| compound | space group | case | theory | displacement u_⊥ from the bulk lattice site (normal to the vicinal plane, positive outwards) [Å] | average bond length change relative to bulk [%] |
|---|---|---|---|---|---|
| RuAl | Pm-3m, No. 221 | ledge along [1-11] on the (110)-oriented surface, mean for Al atoms coordinated by 10 atoms within 3.09 Å, non-reconstructed (6 5 -1) vicinal with single-height steps separating terraces of width 13.4 Å | DFT (PBEsol) | -0.01 | -0.2 |
| CoSi2 | - | B step edge (close-packed, triangular microfacet) on the (111) face, fluorite structure, unreconstructed, full Si-Co-Si trilayer termination, single-layer step on vicinal (221), terrace width 10.8 Å, second most stable edge in PBEsol at midpoint chemical potentials, lowest-coordinated edge atom 4-fold Si, 1 excess Si per period relative to bulk and terraces, for the 9-fold coordinated Si atom (2.76 Å cutoff) | DFT (PBEsol) | 0.14 | 0.6 |